Q: What does PBEsol ΔSCF on r2SCAN+rVV10 geometries give for a surface O atom (bonded to H and 2 Ga; 0.1 Å below the adsorbate-free surface's top heavy atom) beside reacted EtSH (split into C2H5S (on Ga) and H (on O)) on bare β-Ga2O3(010) (coverage 0.73 per nm²) (remark: its lab check passed, but had no case like this; the surface is metastable, as it has a lower form; other products may be lower)?
A: The O 1s binding energy (referenced to the vacuum level of the adsorbate-free surface, calibrated to one measured line) is 538.40 eV and the O 1s CLS relative to the substrate component is 1.98 eV.

Task: estimate the GGA-PBEsol result for atomic chlorine adsorbed on the (111) surface of Cu (Fm3̄m) (unreconstructed (332) vicinal face with 11.7 Å terraces, close-packed B ledges (triangular microfacets) decorated with one chlorine atom per 7.6 Å, each in an fcc hollow and attached to 2 edge-row and 1 terrace Cu) (remark: converged only to about 0.04 eV).
Answer: work-function shift Δφ with respect to the clean surface 0.17 eV

Q: What does ωB97X-D3(BJ) give for gaseous Ru(EtCp)Et⁺ (doublet, cation of: ethyl(ethylcyclopentadienyl)ruthenium)?
A: The shortest centre–ligand Ru–C bond distance is 2.027 Å, the longest centre–ligand distance r_max(Ru–C) is 2.277 Å and the C-Ru-EtCp angle is 128 degrees.

Task: estimate the optB88-vdW//rev-vdW-DF2 result for the reaction Ta(N(CH3)2)2(NH2)* → Ta(N(CH3)2)(NH2)* + N(CH3)2* on N-terminated ε-TaN(10-11) (remark: the same calculation in rev-vdW-DF2 missed its lab check).
Answer: forward barrier E_a,fwd, referenced to the adsorbed reactant 0.67 eV

Q: What does LAK on r2SCAN geometries give for a Zn atom (bonded to 4 O; 2.51 Å from the defect) at an O vacancy holding two H (charge +2; as one H on metal and a hydroxyl; the missing O was bonded to 2 In and 2 Zn; nearest metals Zn at 1.9 Å, In at 2.0 Å, In at 2.3 Å, Zn at 3.0 Å and Zn at 3.5 Å) in amorphous In-Zn-O with In:Zn = 1:2 (remark: such values missed their lab check; a learned potential made the glass)?
A: The C_Q(⁶⁷Zn) is -22.8 MHz.

Task: estimate the r²SCAN result for Si-site Co (Co_Si) in VSi₂ (P6₂22) (remark: not checked against measurements; it's magnetic in only some functionals).
Answer: formation energy relative to the most stable Co site in the extreme V-rich limit, where a native defect has zero formation energy 0.00 eV, formation energy relative to the most stable Co site in the extreme Si-rich limit, where a native defect has zero formation energy 4.03 eV and defect formation energy relative to the lowest-energy Co site, with chemical potentials halfway between their extremes 1.40 eV

Task: estimate the r²SCAN result for arsenic at a substitutional gallium site at the extrinsic stacking fault on the (0001) plane in GaN (P6₃mc) (net charge 0 e) (remark: not checked against measurements; a lower structure may be missing).
Answer: ΔE_seg (site adjacent to the fault plane, nearest position, negative = segregation favored) 0.095 eV, segregation energy at the lowest-energy site near the fault (negative = bound) -0.082 eV and Δγ per 1% of sites (dilute random solution estimate) 0.7 mJ/m²

Q: What does scalar-relativistic r2SCAN give for an isolated system of one neutral hydrogen atom and one neutral xenon atom (lowest electronic state found, classical scattering, repulsive part of the potential, vs. center-of-mass energy) (remark: not checked against measurements)?
A: The cross section for momentum transfer at an energy of 100 eV is 1.34 Å², the cross section for momentum transfer at an energy of 300 eV is 0.598 Å², the cross section for momentum transfer at an energy of 1000 eV is 0.217 Å² and the cross section for momentum transfer at an energy of 3000 eV is 0.0699 Å².

Task: estimate the HISS result for near-interface V_O, a-Al₂O₃ on bixbyite In₂O₃(001) (7.2 Å into the bixbyite In2O3 from interface 2, total charge +1, reaction: H in the O vacancy → the vacancy + H on a nearby anion) (remark: one path at one site in one model; may include a change elsewhere in the stack; not checked against measurements).
Answer: E_TS − E_IS 1.77 eV, backward barrier 0.70 eV and ΔE_rxn 1.06 eV

Task: estimate the binary-encounter-Bethe (BEB) theory on Hartree-Fock orbitals with an ωB97M-V threshold result for gaseous La(iPrCp)2 (name: bis(isopropylcyclopentadienyl)lanthanum) (remark: not checked against measurements; Hartree-Fock's electronic state may differ from DFT's).
Answer: total electron-impact ionization cross section at 50 eV 40.9 Å², total electron-impact ionization cross section at 70 eV 42.7 Å², total electron-impact ionization cross section at 100 eV 41.1 Å², total electron-impact ionization cross section at 200 eV 32.1 Å², total electron-impact ionization cross section at 500 eV 18.6 Å² and total electron-impact ionization cross section at 1000 eV 11.3 Å²

Task: estimate the r2SCAN-D4//ωB97X-D3(BJ) result for the gas-phase ionizing electron–MoH₂Cl collision yielding Cl + MoH₂⁺ + 2e with the ion in a rearranged structure (remark: not checked against measurements).
Answer: minimum energy thermochemically required for the reaction at 0 K 11.34 eV

Task: estimate the PBEsol ΔSCF on r2SCAN+rVV10 geometries result for a C atom (in C11H13Hf; bonded to 3 H and Hf) of reacted HfCp2Me2 (split into C11H13ClHf (with Cl from the slab, with no bond to the surface) and CH3 (on Si)) on Cl-terminated Si(100)-(2×1) (one Cl per dimer atom) (at a coverage of 0.85/nm²) (remark: not checked against measurements; other products may be lower).
Answer: core-level C 1s binding-energy shift (relative to C bonded to 3 H and Hf in gaseous HfCp2Me2) -0.38 eV